Computed values

| formula | space group | system | functional | remark | result |
|---|---|---|---|---|---|
| Hg2BiBr | P3m1 | - | PBEsol | - | density of electronic states g(E) within roughly 0.2 eV on either side of the Fermi level 0.410 states/eV per atom; avg. Fermi velocity vF 6.063 10⁵ m/s |
| TaW | P2/m | -0.5% [100] uniaxial strain | r2SCAN | - | density of electronic states g(E) within roughly 0.2 eV on either side of the Fermi level 0.731 states/eV per atom; strain energy 0.273 meV atom⁻¹; uniaxial stress (tension positive) -0.977 GPa |
| MnWAl2 | P4/mmm | - | PBE | - | density of electronic states g(E) within roughly 0.2 eV on either side of the Fermi level 0.626 states/eV per atom; avg. Fermi velocity vF 3.578 10⁵ m/s; spin polarisation in the vicinity of the Fermi level -4.72 %; maximum local spin moment 2.576 μB |
| zinc-blende SnGe | - | - | PBEsol | doubtful | density of electronic states g(E) within roughly 0.2 eV on either side of the Fermi level 0.040 states/eV per atom |